DFT results

- Pb₃La₅ (space group No. 193), +2.4% (0001) biaxial strain: GGA-PBE average DOS within approximately ±0.4 eV of the Fermi level 1.197 states/eV per atom, strain energy Es 11.54 meV atom⁻¹, average in-plane stress (tensile positive) 1.956 GPa
- WVO₅ (space group No. 31), +2.4% (001) biaxial strain, out-of-plane dimension fixed: DFT-LDA average DOS within approximately ±0.4 eV of the Fermi level 0.208 states/eV per atom, DOS spin polarization near EF 66.72 %, highest spin moment of any atom 0.795 Bohr magnetons
- ordered Zr₀.₂₅Ti₀.₇₅Si₂ (space group No. 38), +0.8% uniaxial deformation along [010]: GGA-PBEsol average DOS within approximately ±0.4 eV of the Fermi level 0.290 states/eV per atom, strain energy Es 0.599 meV atom⁻¹, uniaxial tensile stress (negative in compression) 1.766 GPa
- NiPtTi₂Si₂ (space group No. 31), -1.5% (010) biaxial strain: rev-vdW-DF2 average DOS within approximately ±0.4 eV of the Fermi level 0.450 states/eV per atom
- Co (space group No. 225): r2SCAN meta-GGA (remark: doubtful) average DOS within approximately ±0.4 eV of the Fermi level 2.125 states/eV per atom
- MoTaS₄ (space group No. 164), +1.6% (10-10) biaxial strain: PBE+D3(BJ) average DOS within approximately ±0.4 eV of the Fermi level 0.316 states/eV per atom, strain energy Es 3.228 meV atom⁻¹, average in-plane stress (tensile positive) 1.932 GPa
- TiP (space group No. 225), C2/m starting geometry: AM05 average DOS within approximately ±0.4 eV of the Fermi level 0.620 states/eV per atom
- VH₂ (space group No. 139), in the unit cell of CrH₂: r2SCAN meta-GGA (remark: doubtful: it relaxed to a cell whose proportions differ from the given one's by over 8%) average DOS within approximately ±0.4 eV of the Fermi level 0.584 states/eV per atom, maximum phonon frequency at Γ (simulation cell) 1338 cm⁻¹
- Ni₅Pt₄Fe₂Co (space group No. 25): r2SCAN meta-GGA average DOS within approximately ±0.4 eV of the Fermi level 0.692 states/eV per atom, DOS spin polarization near EF -58.08 %, highest spin moment of any atom 3.300 Bohr magnetons
- Ga₂In₄As₃Sb₃ (space group No. 38): PBE+D4 average DOS within approximately ±0.4 eV of the Fermi level 0.316 states/eV per atom
- ordered Hf₀.₂₅Ti₀.₇₅Si (space group No. 6), 40% unlike-species pairs, Pm ordering: r2SCAN meta-GGA average DOS within approximately ±0.4 eV of the Fermi level 0.352 states/eV per atom, total-energy difference E − E(ordered P21/m) -0.060 meV atom⁻¹
- Ta3AlC2 (space group P63/mmc): GGA-PBE average DOS within approximately ±0.4 eV of the Fermi level 0.191 states/eV per atom